r²SCAN run on near-interface V_Ga, fully strained (pseudomorphic) Al0.25Ga0.75N on GaN(0001), 1.6 Å into the GaN from interface 2, the N face, (000-1), of GaN against Al0.25Ga0.75N, at a site bonded to 4 N, Fermi level at the VBM of GaN, against α-Ga (remark: one site in one model; a broken-symmetry spin state; not checked against measurements) finished: formation energy for a defect charge of +1 = 7.44 eV
ωB97X-D3(BJ) run on transition state of the gas-phase protolysis RhCp(CO)2 + CH3C(O)OH → Rh(CH3C(O)O)(CO)2 + CpH, singlet reaction channel finished: absolute value of the imaginary frequency = 1508 cm-1, net Hirshfeld charge on the first reactant moiety = 0.09 e